First-principles data

YMg$_{2}$N$_{2}$ in P$\bar{3}$m1 | vdW-DF-cx | E$_{f}$ -0.92 eV atom⁻¹
trigonal TiTe$_{2}$(0001) on top of α-Mg$_{3}$Sb$_{2}$(0001) | r2SCAN+rVV10 | shortest distance across the interface 2.88 Å | interfacial dipole shift 1.26 eV
α-Al(111) on top of trigonal SiO$_{2}$(01$\bar{1}$1) | r2SCAN+rVV10 (remark: this method failed a lab check: work of separation) | W$_{sep}$ 1.04 J/m²
tetragonal Sn(110) on top of hexagonal GaN(10$\bar{1}$0) | r2SCAN+rVV10 | shortest distance across the interface 2.23 Å | interfacial dipole shift 0.101 eV
monoclinic Ga$_{2}$O$_{3}$(100) on top of cubic InP(110), fit 2 | r2SCAN+rVV10 | W$_{sep}$ 0.576 J/m² | shortest distance across the interface 2.23 Å | interfacial dipole shift 0.0313 eV
GaN with an Al$_{0.5}$Y$_{0.5}$O$_{1.29}$N$_{0.14}$ overlayer | dielectric-dependent PBE0 (remark: a learned potential made the glass) | calculated insulator band gap 5.48 eV
cubic VN(100)/cubic CaS(100), fit 2 | r2SCAN+rVV10 with HSE06 band edges (remark: this method failed a lab check: a barrier's change between two metals on one substrate) | barrier height Φ$_{Bn}$ 1.21 eV | barrier height Φ$_{Bp}$ 2.18 eV
hexagonal Al$_{5}$C$_{3}$N(0001)/cubic GaN(111)A junction | r2SCAN+rVV10 with HSE06 band edges | VBO (film relative to the substrate) 0.981 eV | CBO (film relative to the substrate) 0.278 eV
cubic RuSi(110) on top of tetragonal SnO$_{2}$(100) | r2SCAN+rVV10 | W$_{sep}$ 2.25 J/m² | shortest distance across the interface 1.63 Å | interfacial dipole shift -0.697 eV
Rh(001) on SiO2(110) (rutile structure) | r2SCAN+rVV10 (remark: this method failed a lab check: a work of adhesion's change between two substrates) | W$_{sep}$ 1.32 J/m² | work of adhesion (limited to the metal's work of cohesion) 1.32 J/m² | Young's contact angle 125 °
bcc V(100) on top of cubic BaNbO$_{3}$(100) | r2SCAN+rVV10 | W$_{sep}$ 4.50 J/m² | shortest distance across the interface 1.96 Å | contact potential difference 1.61 eV
Td-WTe$_{2}$(001)/rock-salt MgO(100) | r2SCAN+rVV10 with HSE06 band edges (remark: this method failed a lab check: a barrier's change between two metals on one substrate) | barrier height Φ$_{Bn}$ 4.84 eV | barrier height Φ$_{Bp}$ 1.85 eV